First-principles data

rock-salt tantalum(IV) carbide, under biaxial strain of -0.5% in the (001) plane by PBEsol → bulk resistivity at room temperature 14.3 μΩ·cm; vs observed: unstrained TaC (fcc, Fm-3m): resistivity = 30 μΩ cm (pyrolytic deposit)
B11 TiAg [No. 129] by PBEsol → c<sub>44</sub> 66.46 GPa, Poisson's ratio (Hill) 0.328, polycrystalline longitudinal sound velocity 4.884 km s⁻¹, S-wave velocity of the polycrystalline material 2.471 km s⁻¹, Debye temperature from elastic wave velocities 323.4 K